First-principles data

## amorphous InGaZnO$_4$ with a low mass density of 5.53 g cm⁻³, Zn atom (bonded to 4 O; 3.38 Å from the defect) at an O vacancy holding two H (charge +2; as one H on metal and a hydroxyl; the missing O was bonded to 2 In and 1 Zn; nearest metals In at 2.1 Å, In at 2.1 Å, Zn at 2.6 Å, Zn at 3.6 Å and Zn at 3.6 Å)
LAK on r2SCAN geometries results
remark: such values missed their lab check; a learned potential made the glass
C_Q(⁶⁷Zn): -20.8 MHz

## OH-terminated amorphous SiO$_2$ (4.1 OH nm⁻²), etch step (*O)3Si(OH) + H2O(g) + NH3(g) → (*O)2Si(OH)2 + *OH + NH3(g) (H2O breaking the Si-O back bond, with NH3 as the proton's relay), reaction site: Si, initial bonds to O: 1.59, 1.62, 1.64 and 1.65 Å, bond broken: 1.62 Å, cell area: 1.45 nm²
HSE06-D3(BJ)//r2SCAN+rVV10 with a ωB97M-V cluster correction results
remark: not checked against measurements; a better way to the gas may need less; one patch of a glass that a learned potential made; one site of one small amorphous model; the surface is metastable, as it has a lower form
desorption energy of the gas-phase product: 0.77 eV

## surface reaction cyclo[C(CH$_2$CH$_3$)CCHCHCH](ads) → cyclo[C(CHCH$_3$)CCHCHCH](ads) + H(ads) on Ru(10$\bar{1}$5)
harmonic transition-state theory on r2SCAN+rVV10//rev-vdW-DF2 results
remark: the same calculation in rev-vdW-DF2 missed its lab check on barriers
log10(k$_1$/s⁻¹), forward step, T = 200 °C: 8.8
log10(k$_1$/s⁻¹), forward step, T = 300 °C: 9.5
log10(k$_1$/s⁻¹), forward step, T = 400 °C: 10.0
common logarithm of the rate constant of the back reaction in s⁻¹ per site, at 300 °C and unit coverages: 5.5